Computed values

- Pd7LaAs2 (space group I4/mmm, no. 139): HSE06 computed band gap 0.00 eV